Simulation summary

At the r²SCAN-L level, Ti₃RuZnCd [I4/mmm, tetragonal] (remark: doubtful: it includes the strain energy of another functional's geometry) shows an alloy formation enthalpy from the P4/mmm parent compounds Ti₃RuZn₂ and Ti₃RuCd₂ of 60.36 meV/atom.